DFT results

IrRu₃O₈ (space group #71) was studied in Meep, on r2SCAN, where its WGP extinction ratio at 365 nm equals 15.3 dB and its wire grid polarizer transmission (365 nm) equals 71 %.
ZrMnPt6 (space group P4/mmm) was studied in Meep, on r2SCAN, where its WGP extinction ratio at 365 nm equals 32.6 dB and its wire grid polarizer transmission (365 nm) equals 69 %.